First-principles data

We ran vdW-DF2 on Ga2 N1 P1 [P-4m2] and found that its energy of mixing from GaP and GaN in the F-43m structure is 214.6 meV/atom.